{"formula": "tetragonal FeAuAl2", "sg": "P4/mmm, no. 123", "xc": "DFT-r2SCAN", "unscreened plasma energy of free electrons [eV]": 3.98, "least unscreened plasma energy over polarisations [eV]": 3.88, "lowest plasmon [eV]": 18.00, "plasmonic quality −ε1/ε2 at 633 nm": 0.21, "sunlight absorbed by an opaque piece [%]": 41, "daylight through a 10 nm film [%]": 24}
{"formula": "tetragonal HfFe2Si2", "sg": "I4/mmm, no. 139", "xc": "DFT-r2SCAN", "unscreened plasma energy of free electrons [eV]": 3.04, "least unscreened plasma energy over polarisations [eV]": 2.98, "lowest plasmon [eV]": 19.21, "sunlight absorbed by an opaque piece [%]": 44, "daylight through a 10 nm film [%]": 23, "width of hyperbolic range [eV]": 0.00}
{"formula": "orthorhombic Zr2Ni3", "sg": "Fdd2, no. 43", "xc": "DFT-r2SCAN", "unscreened plasma energy of free electrons [eV]": 2.31, "least unscreened plasma energy over polarisations [eV]": 1.93, "lowest plasmon [eV]": 15.29, "sunlight absorbed by an opaque piece [%]": 39, "daylight through a 10 nm film [%]": 17, "width of hyperbolic range [eV]": 0.00}
{"formula": "hexagonal LuIr3B2", "sg": "P6/mmm, no. 191", "xc": "DFT-r2SCAN", "unscreened plasma energy of free electrons [eV]": 4.38, "least unscreened plasma energy over polarisations [eV]": 3.31, "lowest plasmon [eV]": 22.81, "sunlight absorbed by an opaque piece [%]": 44, "daylight through a 10 nm film [%]": 23, "width of hyperbolic range [eV]": 0.00}
{"formula": "hexagonal TiNiGa", "sg": "P-6m2, no. 187", "xc": "DFT-r2SCAN", "unscreened plasma energy of free electrons [eV]": 4.01, "least unscreened plasma energy over polarisations [eV]": 3.55, "lowest plasmon [eV]": 14.97, "sunlight absorbed by an opaque piece [%]": 46, "daylight through a 10 nm film [%]": 21, "width of hyperbolic range [eV]": 0.00}
{"formula": "Fe2Rh4ZnGa", "sg": "P4/mmm", "xc": "DFT-r2SCAN", "unscreened plasma energy of free electrons [eV]": 4.25, "lowest plasmon [eV]": 17.73, "sunlight absorbed by an opaque piece [%]": 43, "daylight through a 10 nm film [%]": 13, "width of hyperbolic range [eV]": 0.00, "mean interband ε2 from 800 to 2500 nm": 18}
{"formula": "Zr8In2C3N3", "sg": "P-3m1", "xc": "DFT-r2SCAN", "unscreened plasma energy of free electrons [eV]": 2.63, "least unscreened plasma energy over polarisations [eV]": 1.72, "lowest plasmon [eV]": 14.87, "sunlight absorbed by an opaque piece [%]": 44, "daylight through a 10 nm film [%]": 23, "width of hyperbolic range [eV]": 0.00}
{"formula": "tetragonal La2Pt3Al4Sn", "sg": "P-4m2, no. 115", "xc": "DFT-r2SCAN", "unscreened plasma energy of free electrons [eV]": 3.98, "least unscreened plasma energy over polarisations [eV]": 2.21, "lowest plasmon [eV]": 14.51, "plasmonic quality −ε1/ε2 at 633 nm": 0.19, "sunlight absorbed by an opaque piece [%]": 41, "daylight through a 10 nm film [%]": 30}